* Zr₄IrGa (#124), Zr_Ir⁰ center, 24-atom cell: rev-vdW-DF2 N(E) within ~0.4 eV of E_F 1.155 states/eV per atom
* Cd₄ZnTe₅(010) surface (#8), 6.8 Å film: r²SCAN conduction band minimum below the vacuum level 3.54 eV
* SrAuZnSi₂(100) surface (#119), 8.5 Å film: LDA calculated band gap E_g 0.00 eV
* K₂SrBe₂F₈ (#166), Mg_Be center, 1 in 8: MACE-MPA-0 (machine-learned potential) energy of substitution 0.55 eV
* stannite-type Cu₂ZnGeTe₄: r2SCANh calculated E_gap (HOMO-LUMO) 0.367 eV
* MgZn₇O₈ (#8), V_Zn⁰ center (site 6 of 7), 32-atom cell: HLE16 total spin moment per cell 1.999 μB, largest local spin magnetic moment μ_spin 0.498 μB
* Mo₂IrNiGe₂(001) surface (#115), 18.9 Å film: r²SCAN average nearest-neighbour interatomic distance 2.537 angstrom, film thickness (nucleus to nucleus) 16.58 angstrom, minimum distance between any two atoms 2.490 angstrom
* c-Zr3N4 (I-43d), K substituting for Zr, 1 in 12: r²SCAN energy of substitution 7.44 eV
* Fr₂KYBr₆(110) surface (#225), 12.4 Å film: r²SCAN ionization potential (IP) 6.53 eV
* Zn₄Hg₄TeSSe₆ (#6): LDA (remark: doubtful: it includes the strain energy of another functional's geometry) heat of formation -0.38 eV atom⁻¹
* Sr₂La₆Li₃Mg (#107): PET-OMat-S (machine-learned potential) heat of formation 0.10 eV atom⁻¹
* HgZn3SeTe3 (Amm2), In substituting for Zn (next to 1 Se and 3 Te), 1 in 12: HSE06 (remark: doubtful: it includes the strain energy of another functional's geometry) energy of substitution 1.20 eV
* GeSi₃ (#157): HISS calculated maximum gap around the Fermi energy 1.357 eV, calculated E_gap (HOMO-LUMO) 1.357 eV
* Mo₂CoB₂(100) surface (#71), 9.4 Å film: r2SCAN+rVV10 surface energy per unit area 4.43 J m⁻²
* Pt₂SSe₂Te (#8), P_S center (site 1 of 2), 1 in 6: r²SCAN (remark: doubtful: it includes the strain energy of another functional's geometry) energy of substitution 0.46 eV
* Sr₃V₂O₅H₂ (#71), N_O center (site 1 of 3), 20% N: r²SCAN (remark: not the ground state) a-axis length 3.662 angstrom, b-axis length 3.935 angstrom, lattice parameter c 20.41 angstrom, average of the 2 shortest interatomic distances from the doping site 1.865 angstrom, volume change per atom -0.446 %
* Ge9Si7 (Pmm2), neutral Ge vacancy (site 6 of 9), 32-atom cell, Ge-rich: r²SCAN (remark: doubtful: a label or description may not fit the structure that was computed) E_form 2.87 eV
* ScZr₄N (#2), Zrᵢ⁰ center, 36-atom cell, from the pure elements: optPBE-vdW (remark: doubtful: it includes the strain energy of another functional's geometry) E_form 2.65 eV
* Sc₃CoIn (#194), Ni_Co center, 1 in 6: PBEsol N(E) within ~0.4 eV of E_F 0.845 states/eV per atom
* Ti₄C(10-11) surface (#166), 10.3 Å film: PBEsol vacuum work function 3.26 eV
* FeCo₂Al₃(110) surface (#123), 6.0 Å film: PBEsol surface energy per unit area 2.44 J m⁻²
* In2VO5 (Cmcm), (001) surface, 5.1 Å film: r²SCAN average nearest-neighbour interatomic distance 1.896 angstrom, film thickness (nucleus to nucleus) 3.332 angstrom, minimum distance between any two atoms 1.722 angstrom
* Ca2GaGeAs (P21/m), (010) surface, 4.1 Å film: PET-OMAD-S (machine-learned potential) surface energy per unit area 0.60 J m⁻²
* Sc₂Ag₃Ga₂ (#12): LDA N(E) within ~0.4 eV of E_F 0.551 states/eV per atom